Calculated properties

As4CdGa4Se (R3m), V_As
functional: the study of a defect in DD-RSH-CAM (with r2SCAN's lattice and size correction)
defect acceptor level above the VBM (DD-RSH-CAM): 1.20 eV
depth of the deepest anion vacancy level from the nearest band edge (DD-RSH-CAM): 0.26 eV
E_C − E_D (DD-RSH-CAM): 0.26 eV

CdGaON (Pca21), Ag on Cd's site
functional: the study of a defect in DD-RSH-CAM (with r2SCAN's lattice and size correction)
defect acceptor level above the VBM (DD-RSH-CAM): 1.21 eV
depth of the deepest CTL from the closest band edge (DD-RSH-CAM functional): 0.84 eV

As4Ga2SiZn (I-42m), O_i
functional: the study of a defect in DD-RSH-CAM (with r2SCAN's lattice and size correction)
defect acceptor level above the VBM (DD-RSH-CAM): 1.46 eV
depth of the deepest CTL from the closest band edge (DD-RSH-CAM functional): 0.36 eV

Cd4Cl6O13Te6 (P-1), H_i
functional: the study of a defect in DD-RSH-CAM (with r2SCAN+rVV10's lattice and size correction)
defect acceptor level above the VBM (DD-RSH-CAM): 3.88 eV
depth of the deepest CTL from the closest band edge (DD-RSH-CAM functional): 1.95 eV
interstitial H donor level below the CBM (DD-RSH-CAM): 1.95 eV
ΔE_form(H_i, q = +1, E_F = E_VBM) from DD-RSH-CAM with a H2(g) reservoir: -2.56 eV

wurtzite gallium nitride, H_i
functional: the study of a defect in DD-RSH-CAM (with r2SCAN's lattice and size correction)
defect acceptor level above the VBM (DD-RSH-CAM): 3.27 eV
depth of the deepest CTL from the closest band edge (DD-RSH-CAM functional): 0.36 eV
interstitial H donor level below the CBM (DD-RSH-CAM): 0.36 eV
ΔE_form(H_i, q = +1, E_F = E_VBM) from DD-RSH-CAM with a H2(g) reservoir: -0.30 eV

SeTe3Zn4 (P-43m), Cu_Zn
functional: the study of a defect in DD-RSH-CAM (with r2SCAN+rVV10's lattice and size correction)
defect acceptor level above the VBM (DD-RSH-CAM): 0.90 eV
depth of the deepest CTL from the closest band edge (DD-RSH-CAM functional): 0.90 eV

SnO (Pmn21), H on Sn's site
functional: the study of a defect in DD-RSH-CAM (with r2SCAN+rVV10's lattice and size correction)
defect acceptor level above the VBM (DD-RSH-CAM): 0.42 eV
depth of the deepest CTL from the closest band edge (DD-RSH-CAM functional): 0.42 eV

CdSiAsP (I212121), interstitial H
functional: the study of a defect in DD-RSH-CAM (with r2SCAN+rVV10's lattice and size correction)
defect acceptor level above the VBM (DD-RSH-CAM): 1.32 eV
depth of the deepest CTL from the closest band edge (DD-RSH-CAM functional): 0.55 eV
interstitial H donor level below the CBM (DD-RSH-CAM): 0.55 eV
ΔE_form(H_i, q = +1, E_F = E_VBM) from DD-RSH-CAM with a H2(g) reservoir: 0.48 eV

beta-calcium nitride, H_i
functional: the study of a defect in DD-RSH-CAM (on r2SCAN+rVV10's structures)
defect acceptor level above the VBM (DD-RSH-CAM): 2.02 eV
depth of the deepest CTL from the closest band edge (DD-RSH-CAM functional): 0.03 eV
interstitial H donor level below the CBM (DD-RSH-CAM): 0.03 eV

Cd3S2Te (Fdd2), H_i
functional: the study of a defect in DD-RSH-CAM (with r2SCAN+rVV10's lattice and size correction)
defect acceptor level above the VBM (DD-RSH-CAM): 1.84 eV
depth of the deepest CTL from the closest band edge (DD-RSH-CAM functional): 0.26 eV
interstitial H donor level below the CBM (DD-RSH-CAM): 0.26 eV
ΔE_form(H_i, q = +1, E_F = E_VBM) from DD-RSH-CAM with a H2(g) reservoir: 0.22 eV